{"formula": "pristine monoclinic ZrO2(-111)", "case": "C atom (bonded to 3 H and N; one of 3 alike) of intact adsorbed NMe3, coverage = 0.75/nm2", "xc": "r2SCAN+rVV10", "smallest bond length d(C–H) [Å]": 1.09, "longest C-H bond distance [Å]": 1.10, "bonded C–N distance [Å]": 1.47, "vertical offset Δz from the highest non-H atom of the pre-adsorption surface [Å]": 1.8}
{"formula": "a-HfO2 (6.7 OH/nm²)", "case": "C atom (in C6H17HfN2O; bonded to 3 H and N; one of 2 alike) of the adsorbed product of the step O-Hf(NEtMe)3* + H2O → O-Hf(NEtMe)2(OH)* + HNEtMe (earlier: Hf(NEtMe)4 binds at O-H and loses NEtMe as HNEtMe), coverage = 0.84/nm2", "xc": "r2SCAN+rVV10", "remark": "one small patch, and a learned potential made the glass; the product may have lower forms", "smallest bond length d(C–H) [Å]": 1.09, "longest C-H bond distance [Å]": 1.10, "bonded C–N distance [Å]": 1.45, "vertical offset Δz from the highest non-H atom of the pre-adsorption surface [Å]": 1.9}
{"formula": "bare Ta(110) surface", "case": "C atom (in C6H18N3Ti; bonded to 3 H and N; C-N 1.44 Å) of the adsorbed product of the step Ti(NMe2)4 → Ti(NMe2)3* + NMe2*, coverage = 0.81/nm2", "xc": "r2SCAN+rVV10", "remark": "the product may have lower forms", "smallest bond length d(C–H) [Å]": 1.09, "longest C-H bond distance [Å]": 1.10, "vertical offset Δz from the highest non-H atom of the pre-adsorption surface [Å]": 4.0}